Simulation summary

PBEsol predicts that CdPb3S3Se (#160) has a V/N of 25 Å³ per atom.
r2SCAN+rVV10 predicts that Co3Ni2Pd (#187) ((11-20) in-plane biaxial strain of -1.5%) has a V/N of 11 Å³ per atom.
PBEsol predicts that AgMgZn2 (#119) has a V/N of 16 Å³ per atom.
SG4 gives Ge2TaTi (#47) a V/N of 16 Å³ per atom.
HSE06+D3 gives In2S4Te (#12) a V/N of 27 Å³ per atom.
PBEsol predicts that FePdZr2 (#123) has a V/N of 17 Å³ per atom.
PET-MAD-S 1.6 (machine-learned potential) gives Mg3ZnO4 (Cmmm) (at 4 GPa) a V/N of 9 Å³ per atom.
optB88-vdW gives PtS3Se3Ti2 (#156) a V/N of 22 Å³ per atom.
HSE06 gives Ag2In2TeSe3 (C2) a V/N of 30 Å³ per atom.
rVV10 gives SrCa3Cl8 (Pm-3m) a V/N of 26 Å³ per atom.
r2SCAN gives ordered CdS0.25Se0.75 (#166) a V/N of 22 Å³ per atom.
PET-OMAD-S (machine-learned potential) gives In2Ga2AlP5 (I-4m2) a V/N of 22 Å³ per atom.